First-principles data

r²SCAN+rVV10 predicts that the reaction AlH3(NMe3) → AlH2(NMe3)* + H* (AlH3(NMe3) = trihydrido(trimethylamine)aluminium) at a full inhibitor layer of (dimethylamino)trimethylsilane (bound by SiMe3(NMe2) → SiC5H14N* + ½ H2; 1.9 per nm²), less one molecule per cell, on clean Ru(0001) surface (1.57 nm² of surface per supercell) (remark: an unconfirmed saddle) has a reacting Al-H distance at the transition state of 2.47 angstrom and a reacting H-Ru distance at the transition state of 1.67 angstrom.